First-principles data

| Crystal | Symmetry | System | Theory | Computed energy band gap [eV] |
|---|---|---|---|---|
| YIn2Ga2N5 | Imm2 | - | B1WC | 1.4 |
| Sr5Mg | P4/mmm | on the lattice of Ca5Mg | HSE | 0.0 |
| NaPPtS₄ | I4/mcm | - | HSE | 2.6 |
| alpha-AuTi | - | +2.4% [001] uniaxial strain | GGA-PBEsol | 0.0 |
| TiGa | Cmcm | - | PBEsol+DMFT | 0.0 |
| AgAuNiSr | R3m | - | HSE12 | 0.0 |
| Be2SSe | P-4m2 | at 8 GPa | LDA | 2.0 |
| AsBe₂Li₂P | P4mm | - | M06-2X | 3.6 |